Within PBEsol, Ta-site V at an edge dislocation with b ∥ ⟨100⟩ in Ta [Im-3m] (Burgers vector ⟨100⟩, line along ⟨011⟩, glide plane (011), one defect per 9.3 Å of line) is found to have a bulk value of the shortest V bond length of 2.79 Å and a net charge on the vanadium atom from Löwdin population analysis, in the bulk of 0.36 e.